DFT results

Within AM05, orthorhombic TiV2NbO8 [C222] is found to have a net magnetization of 0.25 μ_B/atom. Within PET-OMAD-S (machine-learned potential), tetragonal LaPt2Sn2 [P4/nmm] is found to have an E_form of -0.88 eV per atom. Mo2Cu3 [P4/nmm] was studied in DFT-LDA, where its mean atomic volume equals 12.6 Å3/atom. rhombohedral Rb2CaSe2O8 [R-3m] (-1.5% (0001) biaxial strain) was studied in DFT (PBEsol), where its computed energy gap equals 3.66 eV. Within r²SCAN+D3(BJ)-ATM, rhombohedral Sc3Hf2N4 [R-3m] (under uniaxial strain of +1% in the [0001] direction, other dimensions fixed) is found to have a computed energy gap of 0.00 eV. Within MACE-MPA-0 (machine-learned potential), orthorhombic Tl2Cu3Se4 [Fmmm] (remark: doubtful: it relaxed to a cell whose proportions differ from the given one's by over 8%) is found to have a mean atomic volume of 24.7 Å3/atom. ScB12 [Fm-3m] was studied in HISS, where its density of states N(E) averaged over approximately EF ± 0.4 eV equals 0.065 states/eV per atom. Within AM05, tetragonal ordered Mg0.5Cd0.5Y3Sn2 [P4/mmm] (remark: doubtful: it includes the strain energy of another functional's geometry) is found to have an E_form of -0.54 eV per atom. C18H10Cl2N2 [P21/c] was studied in rVV10, where its computed energy gap equals 2.02 eV. KCO2H [Cmcm] (-2% biaxial strain in the (100) plane) was studied in r2SCAN meta-GGA, where its mean atomic volume equals 13.3 Å3/atom. orthorhombic Nb3Al2Mo3 [Immm] was studied in r²SCAN+rVV10, where its density of states N(E) averaged over approximately EF ± 0.2 eV equals 0.510 states/eV per atom. ilmenite-type zinc metatitanate [R-3] (-1% [0001] uniaxial strain) was studied in r2SCAN meta-GGA (remark: doubtful), where its orientationally averaged effective hole mass (harmonic average) equals 1.460 m_e. tetragonal Co4Ni3Ga [I4/mmm] (-1% (001) biaxial strain) was studied in DFT (PBEsol), where its net magnetization equals 0.89 μ_B/atom. MnPd3PtNi3 [P-4m2] (on the lattice of MnFe3PtNi3) was studied in DFT (PBEsol) (remark: doubtful), where its density of states N(E) averaged over approximately EF ± 0.2 eV equals 1.259 states/eV per atom, its spin polarization P close to the Fermi level equals -8.52 % and its highest spin moment of any atom equals 2.799 Bohr magnetons. Within GLLB-SC, rhombohedral Y6WO12 [R-3] (+1% [0001] uniaxial strain) is found to have a computed smallest direct gap of 5.245 eV. trigonal Pb3SSe2 [P-3m1] (+1.5% (0001) biaxial strain) was studied in PBEsol0, where its computed energy gap equals 1.07 eV.